Calculated properties

compound  space group  method  remark  energy relative to the Pbam structure [meV/atom]
R-Nb2O5  C2/m  DFT (LDA)  -  -17.28
Ta2O5  I4/mmm  DFT-PBE  doubtful: it includes the strain energy of another functional's geometry  52.09